Computed values

Formula; Space group; Functional; Remark; Heat of formation [eV atom⁻¹]; experiment
Al₄BN₄Sb; R3m, rhombohedral; rSCAN; doubtful: it includes the strain energy of another functional's geometry; -0.9; -
Pb₃Hg₂Te₅; R3̄m, rhombohedral; AM05; doubtful: it includes the strain energy of another functional's geometry; -0.2; -
PuCu₂Si₂; I4/mmm, tetragonal; DFT-LDA; -; -0.5; -
bismuth niobate; P2/c, monoclinic; r²SCAN; -; -2.3; -
Mn₃PO₇; R3m, rhombohedral; TM; doubtful: it includes the strain energy of another functional's geometry; -1.8; -
MgMn₂Hg₂Te₅; Imm2, orthorhombic; PET-OMat-S (machine-learned potential); -; -0.3; -
Li₄FeAs₂; Immm, orthorhombic; SOGGA; doubtful: it includes the strain energy of another functional's geometry; -0.1; -
Ta₃Mo₅; P4/mmm, tetragonal; HSE; -; -0.2; -
TaW₃Ir₂; Cmmm, orthorhombic; GGA-PBEsol; doubtful: it relaxed to a cell whose proportions differ from the given one's by over 8%; -0.2; -
Au8Zn2Sn; C2/m; r2SCAN+SOC; doubtful: it includes the strain energy of another functional's geometry; -0.1; -
Cu₃AgO₄; Cmmm, orthorhombic; HSE; doubtful: it includes the strain energy of another functional's geometry; -0.2; -
SrSbS₄; P1̄, triclinic; HSE; doubtful: it includes the strain energy of another functional's geometry; -0.8; -
Y₂MnPt₉; I4/mmm, tetragonal; PET-OMat-S (machine-learned potential); not the ground state; -0.7; -
PdCu₂Si; I4̄m2, tetragonal; WC; doubtful: it includes the strain energy of another functional's geometry; -0.3; -
HfRuSi; P6̄2m, hexagonal; PET-MAD-S 1.6 (machine-learned potential); -; -1.0; -
ordered Zr₀.₅Ti₀.₅Se₂; P2/m, monoclinic; SCAN; doubtful: it includes the strain energy of another functional's geometry; -1.4; -
ScIr₂In; Fm3̄m, cubic; optB88-vdW; -; -0.7; -
SiP; C2/m; r2SCAN+D3(BJ); -; -0.2; SiP (Cmc21): formation enthalpy -62 kJ/mol (298 K, relative to white phosphorus)
ordered In₀.₈Ga₀.₂P₀.₄As₀.₆; Cm, monoclinic; DFT-LDA; doubtful: it includes the strain energy of another functional's geometry; -0.2; -
YSi₃; I4/mmm, tetragonal; r²SCAN; -; -0.3; -
K₂In₂O₂TeS; Pmm2, orthorhombic; GGA-PBEsol; -; -1.0; -
Hf3PtTe8; P-3m1; DFT-LDA; doubtful: it includes the strain energy of another functional's geometry; -0.7; -
TiHf₂S₆; P3̄1m, trigonal; DFT-LDA; doubtful: it includes the strain energy of another functional's geometry; -1.6; -
HfPdNiAl; F4̄3m, cubic; MS-PBEl; -; -0.7; -
VFeIrNi; Pmmm, orthorhombic; GGA-PBEsol; doubtful; -0.3; -
TaNbW6; P4/mmm; PET-MAD-S 1.6 (machine-learned potential); -; -0.1; -
SnGe₉Si₂; P4̄m2, tetragonal; GGA-PBEsol; -; 0.0; -
SrB2PtO6; R-3; DFT-LDA; doubtful: it includes the strain energy of another functional's geometry; -2.4; -
Hf₂FePdP₂; P4̄m2, tetragonal; TPSS; -; -0.7; -
alpha-sodium ferrite; R3̄m, rhombohedral; r²SCAN; not the ground state; -1.8; formation enthalpy -698 kJ/mol (trigonal, 298 K)
Nb₄RhCu; Cmmm, orthorhombic; PET-MAD-S 1.6 (machine-learned potential); -; -0.1; -
Ba₂AsBr; R3̄m, rhombohedral; GGA-PBEsol; -; -1.7; -